First-principles data

Cs2B3C13 (Pmm2, #25)
functional: r2SCAN
bulk elastic modulus: 94 GPa

Ca4HfC9 (Im-3m, #229)
functional: r2SCAN
bulk elastic modulus: 128 GPa

YNi3Rh3As4 (P-6m2, #187)
functional: r2SCAN
bulk elastic modulus: 178 GPa

ZnTiSiO5 (Cc, #9)
functional: r2SCAN
bulk elastic modulus: 217 GPa